{"formula": "CoCuInBi", "sg": "Pmc2₁", "case": "(010) surface plane, t_film = 5.5 Å", "xc": "vdW-DF2", "remark": "doubtful", "spin polarisation near the Fermi level [%]": -34.66}